Calculated properties

Rh6In5Ga (space group #65) by r²SCAN -> ω_p 4.47 eV, v_F,rms 4.49 ×10⁵ m/s, ρ·λ 15.1 ×10⁻¹⁶ Ω m², minimum plasma frequency 4.36 eV, ħω_p (max) 4.59 eV, ρλ product along the best axis 13.5 ×10⁻¹⁶ Ω m²
Sr4Mg3Zn (space group P4/mmm) by r²SCAN -> ε_1 at 633 nm -6.0, imaginary part of the relative permittivity at 633 nm 11